First-principles data

unimolecular rate theory on PBE0-D3(BJ) gives gaseous SiI3OCH(CH2N(CH3)2)(CH3) (10 Pa in a N2 background of 100 Pa) (remark: the same calculation in ωB97M-V missed its lab check on main-group rates; faster routes may be missing) a log₁₀ k_uni,tot (s⁻¹), upper bound for one-step decomposition at T = 100 °C of -16.2, a log₁₀ k_uni,tot (s⁻¹), upper bound for one-step decomposition at T = 200 °C of -9.7, a log₁₀ k_uni,tot (s⁻¹), upper bound for one-step decomposition at T = 300 °C of -5.2, a log₁₀ k_uni,tot (s⁻¹), upper bound for one-step decomposition at T = 400 °C of -2.0 and a temperature where the upper bound to the summed rate of one-step unimolecular decomposition pathways equals 0.01 s⁻¹ of 400 °C. unimolecular rate theory on PBE0-D3(BJ) predicts that gaseous Sc(acac)3 (10 Pa in 100 Pa of N2, acac: acetylacetonate) (remark: the same calculation in ωB97M-V missed its lab check on main-group rates) has a log₁₀ k_uni,tot (s⁻¹), upper bound for one-step decomposition at T = 100 °C of -18.9, a log₁₀ k_uni,tot (s⁻¹), upper bound for one-step decomposition at T = 200 °C of -10.7, a log₁₀ k_uni,tot (s⁻¹), upper bound for one-step decomposition at T = 300 °C of -5.3, a log₁₀ k_uni,tot (s⁻¹), upper bound for one-step decomposition at T = 400 °C of -1.6 and a temperature where the upper bound to the summed rate of one-step unimolecular decomposition pathways equals 0.01 s⁻¹ of 390 °C. unimolecular rate theory on ωB97M(2)//PBE0-D3(BJ) predicts that gaseous Al(CH3CH(CH2)CH3)2(hfac) (10 Pa in 100 Pa of N2, hfac: hexafluoroacetylacetonate) (remark: the same calculation in ωB97M-V missed its lab check on main-group rates; faster routes may be missing) has a log₁₀ k_uni,tot (s⁻¹), upper bound for one-step decomposition at T = 100 °C of -13.4, a log₁₀ k_uni,tot (s⁻¹), upper bound for one-step decomposition at T = 200 °C of -6.2, a log₁₀ k_uni,tot (s⁻¹), upper bound for one-step decomposition at T = 300 °C of -1.4, a log₁₀ k_uni,tot (s⁻¹), upper bound for one-step decomposition at T = 400 °C of 1.9 and a temperature where the upper bound to the summed rate of one-step unimolecular decomposition pathways equals 0.01 s⁻¹ of 285 °C. unimolecular rate theory on ωB97M-V//PBE0-D3(BJ) predicts that gaseous CH3C(CH3)O (10 Pa in a N2 background of 100 Pa) (remark: this method missed its lab check on main-group rates; faster routes may be missing) has a log₁₀ k_uni,tot (s⁻¹), upper bound for one-step decomposition at T = 100 °C of -30.7, a log₁₀ k_uni,tot (s⁻¹), upper bound for one-step decomposition at T = 200 °C of -20.2, a log₁₀ k_uni,tot (s⁻¹), upper bound for one-step decomposition at T = 300 °C of -13.4, a log₁₀ k_uni,tot (s⁻¹), upper bound for one-step decomposition at T = 400 °C of -8.7 and a temperature where the upper bound to the summed rate of one-step unimolecular decomposition pathways equals 0.01 s⁻¹ of 645 °C. unimolecular rate theory on ωB97M(2)//PBE0-D3(BJ) gives gaseous WH2Cp2 (10 Pa in a N2 background of 100 Pa) (remark: the same calculation in ωB97M-V missed its lab check on main-group rates; the fastest channel needs a change of spin, so may be far slower) a log₁₀ k_uni,tot (s⁻¹), upper bound for one-step decomposition at T = 100 °C of -8.7, a log₁₀ k_uni,tot (s⁻¹), upper bound for one-step decomposition at T = 200 °C of -2.9, a log₁₀ k_uni,tot (s⁻¹), upper bound for one-step decomposition at T = 300 °C of 0.8, a log₁₀ k_uni,tot (s⁻¹), upper bound for one-step decomposition at T = 400 °C of 3.4 and a temperature where the upper bound to the summed rate of one-step unimolecular decomposition pathways equals 0.01 s⁻¹ of 220 °C. unimolecular rate theory on r2SCAN-D4//PBE0-D3(BJ) gives gaseous SiI4 (10 Pa in a N2 background of 100 Pa) (remark: the same calculation in ωB97M-V missed its lab check on main-group rates) a log₁₀ k_uni,tot (s⁻¹), upper bound for one-step decomposition at T = 100 °C of -18.7, a log₁₀ k_uni,tot (s⁻¹), upper bound for one-step decomposition at T = 200 °C of -11.9, a log₁₀ k_uni,tot (s⁻¹), upper bound for one-step decomposition at T = 300 °C of -7.5, a log₁₀ k_uni,tot (s⁻¹), upper bound for one-step decomposition at T = 400 °C of -4.6 and a temperature where the upper bound to the summed rate of one-step unimolecular decomposition pathways equals 0.01 s⁻¹ of 530 °C. unimolecular rate theory on PBE0-D3(BJ) predicts that gaseous TiF3 (10 Pa in a N2 background of 100 Pa) (remark: the same calculation in ωB97M-V missed its lab check on main-group rates) has a log₁₀ k_uni,tot (s⁻¹), upper bound for one-step decomposition at T = 100 °C of -69.2, a log₁₀ k_uni,tot (s⁻¹), upper bound for one-step decomposition at T = 200 °C of -51.7, a log₁₀ k_uni,tot (s⁻¹), upper bound for one-step decomposition at T = 300 °C of -40.4 and a log₁₀ k_uni,tot (s⁻¹), upper bound for one-step decomposition at T = 400 °C of -32.5. unimolecular rate theory on r2SCAN-D4//PBE0-D3(BJ) predicts that gaseous Hhfac (10 Pa in 100 Pa of N2, Hhfac: hexafluoroacetylacetone (enol), hfac: hexafluoroacetylacetonate) (remark: the same calculation in ωB97M-V missed its lab check on main-group rates; faster routes may be missing) has a log₁₀ k_uni,tot (s⁻¹), upper bound for one-step decomposition at T = 100 °C of -27.6, a log₁₀ k_uni,tot (s⁻¹), upper bound for one-step decomposition at T = 200 °C of -17.3, a log₁₀ k_uni,tot (s⁻¹), upper bound for one-step decomposition at T = 300 °C of -10.6, a log₁₀ k_uni,tot (s⁻¹), upper bound for one-step decomposition at T = 400 °C of -5.9 and a temperature where the upper bound to the summed rate of one-step unimolecular decomposition pathways equals 0.01 s⁻¹ of 515 °C. unimolecular rate theory on r2SCAN-D4//PBE0-D3(BJ) gives gaseous WOF4 (10 Pa in a N2 background of 100 Pa) (remark: the same calculation in ωB97M-V missed its lab check on main-group rates) a log₁₀ k_uni,tot (s⁻¹), upper bound for one-step decomposition at T = 100 °C of -58.8, a log₁₀ k_uni,tot (s⁻¹), upper bound for one-step decomposition at T = 200 °C of -42.5, a log₁₀ k_uni,tot (s⁻¹), upper bound for one-step decomposition at T = 300 °C of -31.9 and a log₁₀ k_uni,tot (s⁻¹), upper bound for one-step decomposition at T = 400 °C of -24.5. unimolecular rate theory on r2SCAN-D4//PBE0-D3(BJ) predicts that gaseous RuCl2(CO)3 (10 Pa in a N2 background of 100 Pa) (remark: the same calculation in ωB97M-V missed its lab check on main-group rates; faster routes may be missing) has a log₁₀ k_uni,tot (s⁻¹), upper bound for one-step decomposition at T = 100 °C of 6.7, a log₁₀ k_uni,tot (s⁻¹), upper bound for one-step decomposition at T = 200 °C of 6.8, a log₁₀ k_uni,tot (s⁻¹), upper bound for one-step decomposition at T = 300 °C of 6.8 and a log₁₀ k_uni,tot (s⁻¹), upper bound for one-step decomposition at T = 400 °C of 6.2. unimolecular rate theory on ωB97M(2)//PBE0-D3(BJ) gives gaseous N2O (10 Pa in 100 Pa of N2) (remark: the same calculation in ωB97M-V missed its lab check on main-group rates; the fastest channel needs a change of spin, so may be far slower) a log₁₀ k_uni,tot (s⁻¹), upper bound for one-step decomposition at T = 100 °C of -13.2, a log₁₀ k_uni,tot (s⁻¹), upper bound for one-step decomposition at T = 200 °C of -8.5, a log₁₀ k_uni,tot (s⁻¹), upper bound for one-step decomposition at T = 300 °C of -5.5, a log₁₀ k_uni,tot (s⁻¹), upper bound for one-step decomposition at T = 400 °C of -3.4 and a temperature where the upper bound to the summed rate of one-step unimolecular decomposition pathways equals 0.01 s⁻¹ of 485 °C. unimolecular rate theory on r2SCAN-D4//PBE0-D3(BJ) predicts that gaseous Rh(MeCp)(chd) (10 Pa in 100 Pa of N2, chd: 1,3-cyclohexadiene) (remark: the same calculation in ωB97M-V missed its lab check on main-group rates; faster routes may be missing; the fastest channel needs a change of spin, so may be far slower) has a log₁₀ k_uni,tot (s⁻¹), upper bound for one-step decomposition at T = 100 °C of -28.4, a log₁₀ k_uni,tot (s⁻¹), upper bound for one-step decomposition at T = 200 °C of -18.0, a log₁₀ k_uni,tot (s⁻¹), upper bound for one-step decomposition at T = 300 °C of -11.2, a log₁₀ k_uni,tot (s⁻¹), upper bound for one-step decomposition at T = 400 °C of -6.4 and a temperature where the upper bound to the summed rate of one-step unimolecular decomposition pathways equals 0.01 s⁻¹ of 535 °C. unimolecular rate theory on PBE0-D3(BJ) predicts that gaseous TiCpCl3 (10 Pa in a N2 background of 100 Pa) (remark: the same calculation in ωB97M-V missed its lab check on main-group rates) has a log₁₀ k_uni,tot (s⁻¹), upper bound for one-step decomposition at T = 100 °C of -22.5, a log₁₀ k_uni,tot (s⁻¹), upper bound for one-step decomposition at T = 200 °C of -13.6, a log₁₀ k_uni,tot (s⁻¹), upper bound for one-step decomposition at T = 300 °C of -7.9, a log₁₀ k_uni,tot (s⁻¹), upper bound for one-step decomposition at T = 400 °C of -3.9 and a temperature where the upper bound to the summed rate of one-step unimolecular decomposition pathways equals 0.01 s⁻¹ of 460 °C. unimolecular rate theory on PBE0-D3(BJ) gives gaseous CoF2 (10 Pa in a N2 background of 100 Pa) (remark: the same calculation in ωB97M-V missed its lab check on main-group rates) a log₁₀ k_uni,tot (s⁻¹), upper bound for one-step decomposition at T = 100 °C of -60.9, a log₁₀ k_uni,tot (s⁻¹), upper bound for one-step decomposition at T = 200 °C of -45.7, a log₁₀ k_uni,tot (s⁻¹), upper bound for one-step decomposition at T = 300 °C of -35.9 and a log₁₀ k_uni,tot (s⁻¹), upper bound for one-step decomposition at T = 400 °C of -29.0. unimolecular rate theory on PBE0-D3(BJ) gives gaseous WF3 (10 Pa in a N2 background of 100 Pa) (remark: the same calculation in ωB97M-V missed its lab check on main-group rates; spin-orbit coupling is treated only roughly; a ground state's spin is unsure) a log₁₀ k_uni,tot (s⁻¹), upper bound for one-step decomposition at T = 100 °C of -61.3, a log₁₀ k_uni,tot (s⁻¹), upper bound for one-step decomposition at T = 200 °C of -45.5, a log₁₀ k_uni,tot (s⁻¹), upper bound for one-step decomposition at T = 300 °C of -35.3 and a log₁₀ k_uni,tot (s⁻¹), upper bound for one-step decomposition at T = 400 °C of -28.2. unimolecular rate theory on CCSD(T)//PBE0-D3(BJ) predicts that gaseous WF4 (10 Pa in 100 Pa of N2) (remark: the same calculation in ωB97M-V missed its lab check on main-group rates; the fastest channel needs a change of spin, so may be far slower) has a log₁₀ k_uni,tot (s⁻¹), upper bound for one-step decomposition at T = 100 °C of -55.8, a log₁₀ k_uni,tot (s⁻¹), upper bound for one-step decomposition at T = 200 °C of -40.5, a log₁₀ k_uni,tot (s⁻¹), upper bound for one-step decomposition at T = 300 °C of -30.7 and a log₁₀ k_uni,tot (s⁻¹), upper bound for one-step decomposition at T = 400 °C of -23.9. unimolecular rate theory on CCSD(T)//PBE0-D3(BJ) predicts that gaseous NbCl5 (10 Pa in a N2 background of 100 Pa) (remark: the same calculation in ωB97M-V missed its lab check on main-group rates) has a log₁₀ k_uni,tot (s⁻¹), upper bound for one-step decomposition at T = 100 °C of -20.8, a log₁₀ k_uni,tot (s⁻¹), upper bound for one-step decomposition at T = 200 °C of -12.8, a log₁₀ k_uni,tot (s⁻¹), upper bound for one-step decomposition at T = 300 °C of -7.7, a log₁₀ k_uni,tot (s⁻¹), upper bound for one-step decomposition at T = 400 °C of -4.4 and a temperature where the upper bound to the summed rate of one-step unimolecular decomposition pathways equals 0.01 s⁻¹ of 505 °C. unimolecular rate theory on PBE0-D3(BJ) gives gaseous cyclo[C(CH3)(SiI3)CHCHCHCH] (10 Pa in a N2 background of 100 Pa) (remark: the same calculation in ωB97M-V missed its lab check on main-group rates; faster routes may be missing) a log₁₀ k_uni,tot (s⁻¹), upper bound for one-step decomposition at T = 100 °C of -14.0, a log₁₀ k_uni,tot (s⁻¹), upper bound for one-step decomposition at T = 200 °C of -6.6, a log₁₀ k_uni,tot (s⁻¹), upper bound for one-step decomposition at T = 300 °C of -1.9, a log₁₀ k_uni,tot (s⁻¹), upper bound for one-step decomposition at T = 400 °C of 1.5 and a temperature where the upper bound to the summed rate of one-step unimolecular decomposition pathways equals 0.01 s⁻¹ of 295 °C. unimolecular rate theory on ωB97M-V//PBE0-D3(BJ) gives gaseous Mo(PhEt)2 (10 Pa in 100 Pa of N2, PhEt: ethylbenzene) (remark: this method missed its lab check on main-group rates) a log₁₀ k_uni,tot (s⁻¹), upper bound for one-step decomposition at T = 100 °C of -24.3, a log₁₀ k_uni,tot (s⁻¹), upper bound for one-step decomposition at T = 200 °C of -14.9, a log₁₀ k_uni,tot (s⁻¹), upper bound for one-step decomposition at T = 300 °C of -8.8, a log₁₀ k_uni,tot (s⁻¹), upper bound for one-step decomposition at T = 400 °C of -4.5 and a temperature where the upper bound to the summed rate of one-step unimolecular decomposition pathways equals 0.01 s⁻¹ of 475 °C. unimolecular rate theory on CCSD(T)//PBE0-D3(BJ) gives gaseous Al(Me-amd)I2 (10 Pa in 100 Pa of N2, Me-amd: N,N'-dimethylacetamidinate) (remark: the same calculation in ωB97M-V missed its lab check on main-group rates) a log₁₀ k_uni,tot (s⁻¹), upper bound for one-step decomposition at T = 100 °C of -23.0, a log₁₀ k_uni,tot (s⁻¹), upper bound for one-step decomposition at T = 200 °C of -15.3, a log₁₀ k_uni,tot (s⁻¹), upper bound for one-step decomposition at T = 300 °C of -10.2, a log₁₀ k_uni,tot (s⁻¹), upper bound for one-step decomposition at T = 400 °C of -6.6 and a temperature where the upper bound to the summed rate of one-step unimolecular decomposition pathways equals 0.01 s⁻¹ of 595 °C. unimolecular rate theory on ωB97M-V//PBE0-D3(BJ) gives gaseous IrI3 (10 Pa in 100 Pa of N2) (remark: this method missed its lab check on main-group rates; a ground state's spin is unsure; spin-orbit coupling is treated only roughly) a log₁₀ k_uni,tot (s⁻¹), upper bound for one-step decomposition at T = 100 °C of -6.0, a log₁₀ k_uni,tot (s⁻¹), upper bound for one-step decomposition at T = 200 °C of -2.5, a log₁₀ k_uni,tot (s⁻¹), upper bound for one-step decomposition at T = 300 °C of -0.3, a log₁₀ k_uni,tot (s⁻¹), upper bound for one-step decomposition at T = 400 °C of 1.2 and a temperature where the upper bound to the summed rate of one-step unimolecular decomposition pathways equals 0.01 s⁻¹ of 220 °C. unimolecular rate theory on PBE0-D3(BJ) predicts that gaseous Co(CO)4 (10 Pa in a N2 background of 100 Pa) (remark: the same calculation in ωB97M-V missed its lab check on main-group rates) has a log₁₀ k_uni,tot (s⁻¹), upper bound for one-step decomposition at T = 100 °C of 3.0, a log₁₀ k_uni,tot (s⁻¹), upper bound for one-step decomposition at T = 200 °C of 2.6, a log₁₀ k_uni,tot (s⁻¹), upper bound for one-step decomposition at T = 300 °C of 4.2 and a log₁₀ k_uni,tot (s⁻¹), upper bound for one-step decomposition at T = 400 °C of 5.1. unimolecular rate theory on CCSD(T)//PBE0-D3(BJ) predicts that gaseous C2H4 (10 Pa in a N2 background of 100 Pa) (remark: the same calculation in ωB97M-V missed its lab check on main-group rates; faster routes may be missing) has a log₁₀ k_uni,tot (s⁻¹), upper bound for one-step decomposition at T = 100 °C of -48.8, a log₁₀ k_uni,tot (s⁻¹), upper bound for one-step decomposition at T = 200 °C of -35.4, a log₁₀ k_uni,tot (s⁻¹), upper bound for one-step decomposition at T = 300 °C of -26.7 and a log₁₀ k_uni,tot (s⁻¹), upper bound for one-step decomposition at T = 400 °C of -20.6. unimolecular rate theory on PBE0-D3(BJ) gives gaseous CoO (10 Pa in a N2 background of 100 Pa) (remark: the same calculation in ωB97M-V missed its lab check on main-group rates) a log₁₀ k_uni,tot (s⁻¹), upper bound for one-step decomposition at T = 100 °C of -42.8, a log₁₀ k_uni,tot (s⁻¹), upper bound for one-step decomposition at T = 200 °C of -32.4, a log₁₀ k_uni,tot (s⁻¹), upper bound for one-step decomposition at T = 300 °C of -25.5 and a log₁₀ k_uni,tot (s⁻¹), upper bound for one-step decomposition at T = 400 °C of -20.8.